Simulation summary

r²SCAN on r²SCAN+rVV10 geometries predicts that a free-standing (001) film of 6 cation layers cut from polar orthorhombic (Pca21) ZrO2 (polar axis c, 1×2 cell, with 2 × (OH⁻ added on the positive face and H⁺ added on the negative face), doped with 2 Lu for Zr and 1 O vacancy per 53 Å² cell, dopants in the outermost cation layer at the polarization's positive face) (remark: not checked against measurements) has a solution energy of lutetium for host + bixbyite Lu2O3 → Lu-doped host + monoclinic ZrO2 of -0.019 eV per Lu.